| Crystal | Space group | Case | Method | Remark | Result | measured |
|---|---|---|---|---|---|---|
| Zn6SSe2Te3 | Cm | neutral S-on-Te antisite (site 2 of 3), 24-atom cell | hybrid DFT (HSE06) | - | calculated largest gap near E_F 1.468 eV; calculated ε(lowest unoccupied) − ε(highest occupied) 1.468 eV | - |
| Ta2O5 | Cmmm | Rh substituting for Ta, 1 in 12 | DD-r²SCANH | - | calculated largest gap near E_F 2.565 eV; calculated ε(lowest unoccupied) − ε(highest occupied) 2.565 eV; net spin magnetisation per cell 2 Bohr magnetons; maximum local spin moment 0.855 Bohr magnetons | undoped Ta2O5 (phase not stated): band gap = 4.0 eV (approximate) |
| Ca₃Cu₂O₄Br₂ | I4/mmm | ultrathin sheet, 1 layer | rVV10 | - | DOS within ~0.2 eV of E_F 0.149 states/eV per atom | - |
| SrCa₂Zn₂ | I4/mmm | (100)-oriented surface, 7.4 Å film | DFT (r2SCAN) | - | DOS within ~0.2 eV of E_F 0.750 states/eV per atom | - |
| MoCS | Cmc2₁ | (010)-oriented surface, 20.2 Å film | DFT (LDA) | - | calculated VBM–CBM gap 0.00 eV | - |
| Hf₂ZrO | Pnna | (100)-oriented surface, 8.3 Å film | hybrid DFT (HSE06) | - | vacuum work function 3.43 eV | - |
| Sr₂MgIn₃Al₄ | P4̄m2 | Sn incorporated on the Al sublattice (site 1 of 3), 1 in 16 | HSEsol | - | DOS within ~0.4 eV of E_F 0.220 states/eV per atom | - |
| PdAg₂ | I4/mmm | (001)-oriented surface, 17.8 Å film | hybrid DFT (HSE06) | doubtful: it includes the strain energy of another functional's geometry | surface formation energy 0.82 J/m^2 | - |